When the reaction Ru(cymene)(chd) → Ru(chd)* + cymene* (Ru(cymene)(chd) = (1,3-cyclohexadiene)(p-cymene)ruthenium) at a full inhibitor layer of butanethiol (bound by BuSH → C4H9S* + ½ H2; 5.6 per nm²), less one molecule per cell, on bare TiN(100) surface (A = 1.78 nm², P = 10 Pa) is calculated with transition-state theory on optB88-vdW//r2SCAN+rVV10 (remark: not checked against measurements; a surface atom is drawn up, over an unknown barrier; from a constrained structure, not a true saddle; its electronic state is in doubt; the final products' energy is unknown; the reference layer relaxed to a lower form; with estimated vibrations), the log10 of the net turnover frequency in s⁻¹ at 150 °C, neglecting competing reactions is -74.0, the log10 of the net turnover frequency in s⁻¹ at 250 °C, neglecting competing reactions is -60.3 and the log10 of the net turnover frequency in s⁻¹ at 350 °C, neglecting competing reactions is -51.0. When the reaction O-[C2H6ClSi]* + Hf(NMe2)4 → O-Hf(NMe2)3* + [C2H6ClSi]NMe2 (Hf(NMe2)4 = tetrakis(dimethylamido)hafnium) at a full inhibitor layer of dichlorodimethylsilane (bound by SiMe2Cl2 + H* → SiC2H6Cl* + HCl; 3.3 per nm²) on amorphous HfO2 with 6.7 OH/nm² (in-plane cell area 1.19 nm²) is calculated with rev-vdW-DF2//r2SCAN+rVV10 (remark: not checked against measurements; one patch of a glass that a learned potential made), the energy change of reaction from isolated reactants to adsorbed products is 1.11 eV. When tricarbonyl(1,3-cyclohexadiene)ruthenium adsorbed on a full inhibitor layer of acetic acid (bound by AcOH → C2H3O2* + ½ H2; 6.7 per nm²), less one molecule per cell, on bare Cu(111) (1.48 nm² cell) is calculated with optB88-vdW//r2SCAN+rVV10 (remark: not checked against measurements), the non-dissociative adsorption energy (negative if bound) is -0.79 eV. We ran ωB97M-V//r2SCAN+rVV10 on the reaction [C2H3O2]* + Ru(acac)2(CO)2 → [C2H3O2]Ru(acac)2(CO)* + CO (Ru(acac)2(CO)2 = bis(acetylacetonato)dicarbonylruthenium) at a full inhibitor layer of acetic acid (bound by AcOH + OH* → C2H3O2* + H2O; 0.7 per nm²) on methylated amorphous SiO2 (a model of SiOCH), with 2.8 Si-CH3 and 1.4 OH per nm² (1.45 nm² cell) (remark: not checked against measurements; one patch of a glass that a learned potential made; the slab may have a lower form) and found that its transition-state energy relative to the separated reactants is 1.45 eV, its energy change of reaction from isolated reactants to adsorbed products is 0.29 eV and its net reaction energy with reactants and products at infinite separation is 0.50 eV. We ran optB88-vdW//r2SCAN+rVV10 on the reaction C6H9* + H2 → BuCCH + H* at a full inhibitor layer of 1-hexyne (bound by BuCCH → C6H9* + ½ H2; 5.4 per nm²) on bare tungsten(110) (in-plane cell area 1.48 nm²) (remark: r2SCAN+rVV10 missed its lab check on layers' densities and losses; a barrierless path may exist; a higher saddle may lie on the way; a lower path may exist; the saddle may be that of another motion) and found that its transition-state energy relative to the adsorbed state is 0.46 eV, its transition-state energy relative to the separated reactants is 0.44 eV and its max ΔE‡ from a minimum on the path is 1.11 eV. When Si(NCO)4 adsorbed on a full inhibitor layer of (dimethylamino)trimethylsilane (bound by SiMe3(NMe2) → SiC5H14N* + ½ H2; 1.9 per nm²), less one molecule per cell, on bare Ru(0001) (1.57 nm² cell) is calculated with optB88-vdW//r2SCAN+rVV10 (remark: not checked against measurements), the non-dissociative adsorption energy (negative if bound) is -3.31 eV.